Crystal & Space group & System & Theory & Remark & Result \\
\hline
Sc$_2$ZnN (001) surface & Cmcm & film thickness 8.8 Å & GAM & doubtful: it includes the strain energy of another functional's geometry & γ$_{surf}$ 1.30 J/m^2 \\
Sc$_2$NiAl$_4$Ge$_2$ & I4/mmm & - & DFT-PBEsol & - & atomic volume 16.6 Å³ per atom \\
Co$_4$NiCu (11-20) surface & P3m1 & film thickness 7.4 Å & SOGGA & - & total magnetic moment per atom 1.25 Bohr magnetons per atom \\
RuPtP (110) surface & F-43m & film thickness 7.8 Å & rMGGAC & - & work function Φ 4.67 eV \\
TaWSSe3 & P3m1 & Sc substituting for W (next to 6 Se), 1 in 6 & r2SCAN+D3(BJ) & - & ΔE$_{sub}$ -1.00 eV \\
Ta$_5$Mo & P-3m1 & vanadium dopant on a molybdenum site, 1/6 substitution & DFT-r2SCAN & - & a 4.629 Å; c-axis length 5.677 Å; average distance from the impurity site to the 8 nearest atoms 2.821 Å; relative change in mean atomic volume -0.286 % \\
Hf6CN & P-31c & neutral H interstitial, 32-atom cell, from the pure elements & DFT-PBEsol & - & formation energy E$_f$ -0.83 eV \\
NbSnPt$_2$S$_8$ & C2/m & neutral antisite platinum on the sulfur sublattice (site 2 of 4), 24-atom host supercell, chemical potentials taken from the elemental phases & optB88-vdW & doubtful: it includes the strain energy of another functional's geometry & formation energy E$_f$ 1.27 eV \\
W$_3$Mo (100) surface & I4/mmm & film thickness 4.5 Å & HSE12s & - & work function Φ 4.70 eV \\
Be$_2$Cd$_2$Zn$_3$S$_7$ & Cm & copper dopant on a cadmium site (site 2 of 2), 1/6 substitution & DFT-r2SCAN & - & total spin magnetic moment of the cell 1 Bohr magnetons; highest spin moment of any atom 0.398 Bohr magnetons \\
BaRh$_2$SnAs & I4mm & - & DFT-PBEsol & - & average DOS within approximately ±0.4 eV of the Fermi level 0.497 states/eV per atom \\
TaRu2Ge & - & (100) film, about 8 Å thick (on the ordered crystal's own axes) & DFT-HSE06 & - & computed band-gap energy 0.00 eV \\
In2CrTeO8 & Cmmm & (010) surface, 3.4 Å film & DFT-r2SCAN & - & highest spin moment of any atom 1.896 Bohr magnetons \\
Fe$_{13}$Ir$_3$ & P4/mmm & neutral iridium vacancy (site 2 of 3), simulation box of 32 atoms & TM & - & average DOS within approximately ±0.4 eV of the Fermi level 0.795 states/eV per atom; spin polarisation near the Fermi level -7.83 %; total spin magnetic moment of the cell 72.74 Bohr magnetons; highest spin moment of any atom 2.791 Bohr magnetons \\
Hf$_3$Zr$_2$Se$_{10}$ & C2/m & freestanding sheet, 2-layer slab & r2SCAN+D3(BJ) & - & electron affinity (EA) 5.10 eV \\
Ga$_2$BAs$_3$ & I-4m2 & - & MACE-MPA-0 (machine-learned potential) & - & atomic volume 20.2 Å³ per atom \\